Calculations on Ge₂Si (space group No. 44) with HSE06@PBE yield a computed energy band gap of 1.03 eV.
Calculations on InGaO3 (space group Cm) (-2% uniaxial strain along [010]) with HSEsol yield a computed energy band gap of 2.75 eV. When unstrained InGaO3 (β-Ga2O3 type, C2/m) is measured, the band gap is 3.3 eV (approximate).
With r²SCAN+D3(BJ), we obtain for H₃TeCCl₃ (space group No. 14) (+2% [010] uniaxial strain, lateral dimensions fixed) a computed energy band gap of 3.30 eV.
With PBE, we obtain for AlCu₃Ni₂ (space group No. 6) (under biaxial strain of +2.4% in the (001) plane) a computed energy band gap of 0.00 eV.